We ran r2SCAN on the BiAs3 (0001) surface [R-3m] (7.3 Å thick) and found that its surface energy per unit area is 0.13 J m⁻².
We ran HSE06 on MnIr2Ga4 [C2/m] and found that its DOS within ~0.4 eV of EF is 0.226 states/eV per atom, its spin polarization around the Fermi energy is -24.50 % and its maximum local spin moment is 4.072 μ_B.
We ran r2SCAN on a neutral oxygen vacancy (site 4 of 4) in Mg4SnSiO8 [P3m1] (42-atom simulation cell, with respect to the elemental phases) and found that its energy of formation is 3.50 eV.
We ran r2SCAN on RuAl6Si2 [P31m] and found that its unit-cell parameter a is 6.736 Å and its length of lattice vector c is 3.609 Å.
When Ti4In9Hg [Pm] (pair in the far arrangement) is calculated with PBEsol (remark: doubtful: the average over energy may be far from the value at the Fermi level itself, and can even change the other way), the DOS within ~0.4 eV of EF is 0.716 states/eV per atom.
When a neutral zirconium vacancy in Sc2HfZr4Ti [P4/mmm] (32-atom simulation cell, with respect to the elemental phases) is calculated with PBEsol, the energy of formation is 1.96 eV.
We ran r2SCAN on Ba3In2O4S2 [I4/mmm] and found that its directional harmonic mean hole mass ⟨1/mh*⟩⁻¹ is 0.615 mₑ.
When neutral interstitial bromine in Cs2NbBr2I4 [I4/mmm] (36-atom supercell) is calculated with r2SCAN, the largest atomic shift in the host crystal is 1.491 Å.
We ran r2SCAN on the Ru2Al3 (101) surface [I4/mmm] (6.0 Å thick) and found that its DOS within ~0.2 eV of EF is 0.465 states/eV per atom.
We ran HSE06 on Rb2PdHg2Cl8 [C2/m] and found that its calculated maximum bandgap in the neighbourhood of the Fermi energy is 3.514 eV and its calculated E_LUMO − E_HOMO is 3.514 eV.
We ran r2SCAN on Fe substituting for Mn in MnAu3Cu4 [Pmma] (1 in 4) and found that its energy of substitution is 0.93 eV.
We ran PBEsol on the Rh2CoSn (100) surface [I4/mmm] (8.0 Å thick) and found that its surface energy per unit area is 2.06 J m⁻².
We ran GAM on a neutral Pd-on-Cu antisite (next to 4 Cu and 8 Pt) in Pt2PdCu3 [P4/mmm] (54-atom cell, from the pure elements) (remark: doubtful: it includes the strain energy of another functional's geometry) and found that its energy of formation is 0.62 eV.
We ran SCAN+rVV10 on the UMoC2 (001) surface [Pnma] (11.0 Å thick) and found that its work function Φ is 4.86 eV.
When Ti3Ni3PtBi4 [Cm] is calculated with SevenNet-0+D3(BJ) (machine-learned potential), the Hill shear modulus is 26.51 GPa, the VRH Young's modulus is 73.65 GPa, the highest zone-center phonon frequency of the computed cell is 252.5 cm⁻¹, the ΔE_mix vs. I-42m Ti3Pt4Bi4 and I-42m Ti3Ni4Bi4 is 0.161 meV per atom, the Voigt-Reuss-Hill Poisson ratio ν_VRH is 0.389 and the vL (polycrystal) is 3.782 km/s.
When Rb2Li2Zn2TeS3 [C2] is calculated with HSE06, the me* is 0.25 mₑ.